Computed values

We ran DFT-r2SCAN on F at the Σ9 (114)[1-10] symmetric tilt grain boundary in bcc W (interstitial, 1.17 solute atoms per nm²) and found that its shortest F–W interatomic distance is 2.15 Å, its Bader charge qB of the F impurity is -0.82 e and its grain boundary expansion relative to the clean boundary, measured along the boundary normal is 0.06 Å.